First-principles data

Within hybrid DFT (HSE06), the orthorhombic NiSe2 (001) surface (thickness t = 3.6 Å) (remark: doubtful) is found to have a calculated minimum direct band gap of 1.566 eV.
A 2D form of PtPd3Se8 [C2/m] (1L nanosheet) was studied in r2SCAN+D3(BJ), where its calculated minimum direct band gap equals 1.227 eV.